Calculated properties

clean Si(111)-2×2 with adatoms, band of the scissor of SiH2 bonded to Cl and Si (one mode per cell) at the reacting site after the step SiH2Cl2(g) → SiH2Cl* + Cl* (at an adatom and the nearest rest atom (bare Si and bare Si)), 1.5 nm² cell
functional: r²SCAN+rVV10
remark: not checked against measurements; this method's intensities are noisy on Si and Ge, and weak ones by twofold or more; the product may have lower forms
infrared intensity (per cell, field normal to the surface): 9.6 km/mol

amorphous SiO2 with 4.1 OH per nm², band of the antisymmetric Si-H stretch of SiH3 bonded to O (one mode per cell) at the reacting site before the step O-H* + O-SiH3* → (O)2SiH2* + H2 (earlier: SiH3(NiPr2) binds at O-H and loses NiPr2 as HNiPr2), 1.5 nm² cell
functional: DFT-PBEsol
remark: not checked against measurements; one small patch, and a learned potential made the glass
infrared intensity (per cell, field normal to the surface): 39 km/mol

clean Si0.75Ge0.25(001)-2×1, band of the Si-Ge stretch of GeH3 bonded to Si (mixed with the motion of the slab's own bonds; one mode per cell) at the reacting site after the step GeH4(g) → GeH3* + H* (at the two atoms of one dimer (bare Si and bare Si)), lateral cell size 2.4 nm²
functional: rev-vdW-DF2
remark: not checked against measurements; the product may have lower forms
infrared intensity (per cell, field normal to the surface): 0.0 km/mol

bare α-Al2O3(0001), band of the antisymmetric C-H stretch of CH3 bonded to Si (the lower in wavenumber of 2 such; 2 modes per cell) at the reacting site after the step SiMe3(NMe2) → SiMe3* + NMe2*, 1.4 nm² cell
functional: r²SCAN+rVV10
remark: not checked against measurements; the product may have lower forms
infrared intensity (per cell, field normal to the surface): 7.4 km/mol

β-Si3N4(0001) surface terminated with 6.0 NH2 and 6.0 NH per nm², band of the bend of NH bonded to two Si (mixed with the antisymmetric Si-N stretch of NH bonded to two Si; the higher in wavenumber of 2 such; 9 modes per cell), lateral cell size 1.5 nm²
functional: r²SCAN+rVV10
remark: not checked against measurements
infrared intensity (per cell, field normal to the surface): 130 km/mol

bare AlN(10-10), band of the antisymmetric N-C stretch of CH3 bonded to N (mixed with the skeletal bend at Al bonded to four N; one mode per cell) at the reacting site after the step SiMe3(NMe2) → SiMe3* + NMe2*, lateral cell size 0.9 nm²
functional: rev-vdW-DF2
remark: not checked against measurements; the product may have lower forms
infrared intensity (per cell, field normal to the surface): 0.2 km/mol

H/4H-SiC(000-1) with bilayer steps, band of the bend of SiH bonded to three C (4 modes per cell) at the reacting site before the step H* + H* → H2(g) (at two neighbouring atoms of a step's edge (Si-H and Si-H); with very narrow terraces), lateral cell size 2.6 nm²
functional: DFT-PBEsol
remark: not checked against measurements; less sure, as it couples to atoms that were held
infrared intensity (per cell, field normal to the surface): 33 km/mol

clean GaN(10-10), band of the torsion of OH bonded to Ga (one mode per cell) at the reacting site after the step H2O(g) → OH* + H* (at two bonded surface atoms (bare Ga and bare N)), lateral cell size 1.3 nm²
functional: rev-vdW-DF2
remark: not checked against measurements; the product may have lower forms
infrared intensity (per cell, field normal to the surface): 0.0 km/mol

Mo(110), with half a layer of O in threefold hollows (2×1), band of the symmetric Mo-O stretch of O bonded to three Mo (mixed with the motion of the slab's own bonds; 8 modes per cell), lateral cell size 1.1 nm²
functional: r²SCAN+rVV10
remark: not checked against measurements
infrared intensity (per cell, field normal to the surface): 41 km/mol

Ge(100)-(2×1), with one SH and one H on each dimer, and every SH on the same side of the row, band of the S-H stretch of SH bonded to Ge (4 modes per cell), 1.3 nm² cell
functional: DFT-PBEsol
remark: not checked against measurements
infrared intensity (per cell, field normal to the surface): 0.4 km/mol

clean Si0.25Ge0.75(001)-2×1, band of the bend of SiH bonded to two Ge and Si (2 modes per cell) at the reacting site after the step GeH4(g) → GeH3* + H* (at the two atoms of one dimer (bare Si and bare Si)), lateral cell size 2.5 nm²
functional: DFT-PBEsol
remark: not checked against measurements; the product may have lower forms; rough, from few k-points
infrared intensity (per cell, summed over both in-plane directions): 750 km/mol

H/diamond(111) (one H on each outermost C), band of the C-H stretch of CH bonded to three C (mixed with the motion of the slab's own bonds; 16 modes per cell), lateral cell size 0.9 nm²
functional: r²SCAN+rVV10
remark: not checked against measurements
infrared intensity (per cell, field normal to the surface): 260 km/mol

HfO2(-111) (monoclinic, hydroxylated, terminal OH 2.3/nm², bridging OH 2.3/nm², H2O 2.3/nm²), band of the torsion of OH bonded to Hf (3 modes per cell), lateral cell size 1.3 nm²
functional: r²SCAN+rVV10
remark: not checked against measurements
infrared intensity (per cell, field normal to the surface): 2.0 km/mol

clean Ru(0001), band of the antisymmetric Ru-O stretch of O bonded to three Ru (4 modes per cell) at the reacting site after the step O2 → O* + O* (O2 dissociates at its O-O bond), lateral cell size 1.0 nm²
functional: rev-vdW-DF2
remark: not checked against measurements; the product may have lower forms
infrared intensity (per cell, field normal to the surface): 0.2 km/mol